Computed values

Task: estimate the HSE06 hybrid DFT result for orthorhombic Sr2LiAgP2 in Pmm2, No. 25.
Answer: formation enthalpy -0.90 eV atom⁻¹

Q: What does RPA@r²SCAN give for tetragonal Zr2Rh in I4/mmm, No. 139?
A: The formation enthalpy is -0.57 eV atom⁻¹.